Calculations on BaDyCuTe3 (Cmcm) with r²SCAN+rVV10 yield a ΔE_f of -1.48 eV atom⁻¹.
Calculations on Rb2Bi3 (Immm) with r2SCAN yield a ΔE_f of -0.37 eV atom⁻¹.
With r2SCAN, we obtain for Cu2Au (P-3m1) a ΔE_f of 0.06 eV atom⁻¹.
Calculations on BaAu5Sn2 (Immm) with r2SCAN yield a ΔE_f of -0.40 eV atom⁻¹.
With r2SCAN, we obtain for ZrMoN2 (P63/mmc) a ΔE_f of -0.94 eV atom⁻¹.
Calculations on Zr6PtSn (Pm-3) with r2SCAN yield a ΔE_f of -0.51 eV atom⁻¹.
With r2SCAN, we obtain for ScMgCo4B4 (P4/mmm) a ΔE_f of -0.39 eV atom⁻¹.
Calculations on VFeCo4Ga2 (P4/mmm) with r2SCAN yield a ΔE_f of -0.28 eV atom⁻¹.
With r²SCAN+rVV10, we obtain for TlDyTe4 (P4/nbm) a ΔE_f of -0.82 eV atom⁻¹.
Calculations on HfZr2N4 (Pnma) with r2SCAN yield a ΔE_f of -1.79 eV atom⁻¹.
Calculations on Eu2Si (Pnma) with HSEsol yield a ΔE_f of -0.48 eV atom⁻¹.
Calculations on Hf24ZnGe16 (P4/m) (spin-unpolarized) with r2SCAN yield a ΔE_f of -0.70 eV atom⁻¹.
With r²SCAN0, we obtain for Sr24Hf5MoO36 (P-3) a ΔE_f of -3.15 eV atom⁻¹.
With r2SCAN, we obtain for Nb2OF5 (I4/mmm) a ΔE_f of -3.04 eV atom⁻¹.
With r2SCAN, we obtain for Sc3P2S (Immm) a ΔE_f of -1.90 eV atom⁻¹.
Calculations on scheelite-type barium molybdate (I41/a) with r²SCAN+U+rVV10 yield a ΔE_f of -2.65 eV atom⁻¹. Experimentally, it has a formation enthalpy of -370 kcal/mol (298 K).
With r2SCAN, we obtain for Hf2NbTl (P4/mmm) a ΔE_f of -0.05 eV atom⁻¹.
Calculations on Nb2ReMn3 (P63/mmc) with r2SCAN yield a ΔE_f of -0.12 eV atom⁻¹.
Calculations on half-Heusler TiIrSn with r²SCAN+rVV10 yield a ΔE_f of -0.66 eV atom⁻¹.
Calculations on ZrAuGe2 (P4/mmm) with r²SCAN+rVV10 yield a ΔE_f of -0.38 eV atom⁻¹.
Calculations on Y3Ni7Ge4 (Immm) with r2SCAN yield a ΔE_f of -0.56 eV atom⁻¹.
Calculations on BaMg4Ge3 (P4/mmm) with r2SCAN yield a ΔE_f of -0.49 eV atom⁻¹.
With r2SCAN, we obtain for LiMg6InO8 (P4/mmm) a ΔE_f of -2.69 eV atom⁻¹.
Calculations on Mn5Co (Cmmm) with r2SCAN yield a ΔE_f of -0.06 eV atom⁻¹.